First-principles data

Crystal & Space group & Case & Functional & Remark & Result \\
\hline
tetragonal MnBiO$_4$ & I4$_1$/amd, no. 141 & (1 1 0) slab, slab thickness = 5.1 Å & PBEsol+DMFT & - & largest screened d-shell local moment in the paramagnetic phase 1.813 μB; largest instantaneous d-shell moment m$_{inst}$ 2.311 μB \\
CrIrCo2 & Cmcm & (001) surface, 4.0 Å film & PBEsol+DMFT & - & largest screened d-shell local moment in the paramagnetic phase 1.083 μB; largest instantaneous d-shell moment m$_{inst}$ 2.441 μB; quasiparticle mass enhancement factor m*/m$_b$ 1.883 \\
orthorhombic La$_2$MnPd$_3$Sb$_4$ & C222, no. 21 & In replacing Sb (site 2 of 3), substituted fraction x = 1/12 & PBEsol+DMFT & not the ground state & largest screened d-shell local moment in the paramagnetic phase 3.501 μB; largest instantaneous d-shell moment m$_{inst}$ 3.636 μB \\
VMn2Co & Fm-3m & - & PBEsol+DMFT & - & largest screened d-shell local moment in the paramagnetic phase 1.997 μB; largest instantaneous d-shell moment m$_{inst}$ 2.742 μB; quasiparticle mass enhancement factor m*/m$_b$ 3.620 \\
W3VS7Se & P3m1 & - & PBEsol+DMFT & - & largest screened d-shell local moment in the paramagnetic phase 0.501 μB; largest instantaneous d-shell moment m$_{inst}$ 1.832 μB \\
tetragonal TiNi$_3$Al$_4$ & I4/mmm, no. 139 & (1 0 0) slab, slab thickness = 3.9 Å & PBEsol+DMFT & - & largest screened d-shell local moment in the paramagnetic phase 0.762 μB; largest instantaneous d-shell moment m$_{inst}$ 1.785 μB; quasiparticle mass enhancement factor m*/m$_b$ 1.422 \\
cubic Fe$_{11}$Si$_5$ & Pm-3m, no. 221 & Li replacing Si (site 2 of 3), substituted fraction x = 1/10 & PBEsol+DMFT & - & largest screened d-shell local moment in the paramagnetic phase 2.345 μB; largest instantaneous d-shell moment m$_{inst}$ 2.615 μB \\
rhombohedral MnNi$_2$Al$_4$ & R-3m, no. 166 & Ag replacing Ni, substituted fraction x = 1/8 & PBEsol+DMFT & - & largest screened d-shell local moment in the paramagnetic phase 1.917 μB; largest instantaneous d-shell moment m$_{inst}$ 2.536 μB \\
MgFeAlO4 & Imma & N substituting for O (next to 2 Al, 1 Fe and 1 Mg), 1 in 16 & PBEsol+DMFT & - & largest screened d-shell local moment in the paramagnetic phase 4.723 μB; largest instantaneous d-shell moment m$_{inst}$ 4.748 μB \\
H2MnOCl2 & Pnma & P substituting for O, 12.5% P & PBEsol+DMFT & - & largest screened d-shell local moment in the paramagnetic phase 4.872 μB; largest instantaneous d-shell moment m$_{inst}$ 4.885 μB \\
orthorhombic ZrTiCuAu$_3$ & Imm2, no. 44 & - & PBEsol+DMFT & - & largest screened d-shell local moment in the paramagnetic phase 0.713 μB; largest instantaneous d-shell moment m$_{inst}$ 1.742 μB; quasiparticle mass enhancement factor m*/m$_b$ 1.662 \\
Ni3CN & Cmcm & - & PBEsol+DMFT & - & largest screened d-shell local moment in the paramagnetic phase 0.061 μB; largest instantaneous d-shell moment m$_{inst}$ 1.141 μB; quasiparticle mass enhancement factor m*/m$_b$ 1.263 \\
NaVF4 & P21/c & - & PBEsol+DMFT & - & largest screened d-shell local moment in the paramagnetic phase 1.964 μB; largest instantaneous d-shell moment m$_{inst}$ 2.083 μB \\
monoclinic MoGe$_5$N$_8$ & Pm, no. 6 & intermediate defect pair & PBEsol+DMFT & - & largest screened d-shell local moment in the paramagnetic phase 2.264 μB; largest instantaneous d-shell moment m$_{inst}$ 2.626 μB \\
cubic MgCo$_6$GaC$_2$ & Fm-3m, no. 225 & neutral Mg monovacancy, periodic cell with 40 atoms & PBEsol+DMFT & - & largest screened d-shell local moment in the paramagnetic phase 0.416 μB; largest instantaneous d-shell moment m$_{inst}$ 1.480 μB \\
hcp Ni & P63/mmc & - & PBEsol+DMFT & - & largest screened d-shell local moment in the paramagnetic phase 0.334 μB; largest instantaneous d-shell moment m$_{inst}$ 1.042 μB; quasiparticle mass enhancement factor m*/m$_b$ 2.314 \\
orthorhombic MgSiN$_2$ & Pna2$_1$, no. 33 & Co replacing Mg, substituted fraction x = 1/8 & PBEsol+DMFT & - & largest screened d-shell local moment in the paramagnetic phase 2.813 μB; largest instantaneous d-shell moment m$_{inst}$ 2.850 μB \\
BaTiF5 & C2/c & - & PBEsol+DMFT & - & largest screened d-shell local moment in the paramagnetic phase 0.990 μB; largest instantaneous d-shell moment m$_{inst}$ 1.209 μB \\
Hf1 Nb1 O4 & No. 113 & - & PBEsol+DMFT & - & largest screened d-shell local moment in the paramagnetic phase 0.673 μB; largest instantaneous d-shell moment m$_{inst}$ 1.488 μB \\
rhombohedral MnPt$_2$Al$_4$ & R-3m, no. 166 & (10-11) slab, slab thickness = 10.8 Å & PBEsol+DMFT & - & largest screened d-shell local moment in the paramagnetic phase 2.577 μB; largest instantaneous d-shell moment m$_{inst}$ 2.959 μB \\
rhombohedral MgNi$_2$AsO$_6$ & R3, no. 146 & neutral Mg interstitial, periodic cell with 40 atoms & PBEsol+DMFT & - & largest screened d-shell local moment in the paramagnetic phase 1.779 μB; largest instantaneous d-shell moment m$_{inst}$ 1.871 μB \\
orthorhombic LaZrCo$_{10}$ & Pmmm, no. 47 & - & PBEsol+DMFT & - & largest screened d-shell local moment in the paramagnetic phase 0.710 μB; largest instantaneous d-shell moment m$_{inst}$ 1.596 μB \\
rhombohedral Pb$_2$ZrNbO$_6$ & R3m, no. 160 & Ag replacing Pb (site 1 of 2), substituted fraction x = 1/8 & PBEsol+DMFT & - & largest screened d-shell local moment in the paramagnetic phase 0.307 μB; largest instantaneous d-shell moment m$_{inst}$ 1.434 μB \\
rhombohedral Ta$_6$Fe$_7$ & R-3m, no. 166 & - & PBEsol+DMFT & - & largest screened d-shell local moment in the paramagnetic phase 0.839 μB; largest instantaneous d-shell moment m$_{inst}$ 1.976 μB; quasiparticle mass enhancement factor m*/m$_b$ 1.849 \\